Simulation summary

CuAlGaS3Br [Cm], +3% shear strain between [001] and [010] by r2SCAN → elastic strain energy 1.696 meV atom⁻¹, shear stress σs 0.839 GPa
trigonal ordered Ge0.75Si0.25 [P3m1, no. 156], (0001) biaxial strain, ε = +1% by PBEsol → elastic strain energy 2.487 meV atom⁻¹, ⟨σ∥⟩ (tension positive) 1.800 GPa
rhombohedral As2Ga5P2Sb [R3m, no. 160], (10-10) biaxial strain, ε = -0.5% by GFN1-xTB (tight binding) → elastic strain energy 0.353 meV atom⁻¹, ⟨σ∥⟩ (tension positive) -0.527 GPa
cubic F6InLa [Fm-3m, no. 225], (001) biaxial strain, ε = +1% by WC → elastic strain energy 2.518 meV atom⁻¹, ⟨σ∥⟩ (tension positive) 1.901 GPa